* GaN, Li dopant on a Ga site, charge +1, spin 3/2, about Cs symmetry, nucleus: Ga with 4 N at 1.92 to 1.96 Å, 3.84 Å from the atom with the most spin, mean of 3 alike: DD-PBE0 on HSE06 geometries (remark: a lower, rearranged state exists; the ground state is unsure) quadrupole coupling eQVzz/h of ⁶⁹Ga -9.28 MHz, net spin on the atom (in its Voronoi cell) -0.002 electrons